Q: What does GGA-PBE give for monoclinic hafnium niobium nitride (Hf5NbN6) (C2/m, #12) (+1.5% (001) biaxial strain)?
A: The a-axis lattice constant is 14.14 Å, the b is 3.243 Å, the lattice parameter c is 6.333 Å, the crystal density is 12.59 g cm⁻³, the mean nearest-neighbour (NN) spacing is 2.248 Å and the minimum first-shell coordination distance d_min of Nb is 2.295 Å.

Q: What does GGA-PBE give for tetragonal hafnium zirconium oxide (Hf2Zr3O10) (I4/mmm, #139)?
A: The a-axis lattice constant is 3.606 Å, the lattice parameter c is 25.50 Å, the crystal density is 7.919 g cm⁻³, the mean nearest-neighbour (NN) spacing is 2.205 Å, the minimum first-shell coordination distance d_min of Hf is 2.201 Å and the maximum first-shell Hf–neighbour separation r_max is 2.201 Å.

Task: estimate the r²SCAN result for rhombohedral In2Al3P2As3 (R3m, #160).
Answer: a-axis lattice constant 4.073 Å, lattice parameter c 50.02 Å, crystal density 4.140 g cm⁻³ and mean nearest-neighbour (NN) spacing 2.453 Å

Task: estimate the PBE+U result for orthorhombic Eu-Nd-Zn compound EuNd2Zn11 (Immm, #71).
Answer: a-axis lattice constant 4.522 Å, b 8.931 Å and lattice parameter c 13.39 Å